DFT results

## carbon diffusion along the (10-12)[1-210] symmetric tilt grain boundary in hexagonal close-packed ruthenium
r2SCAN results
remark: this method missed its lab check
segregation energy relative to the most stable site in bulk Ru (negative = favourable): -0.82 eV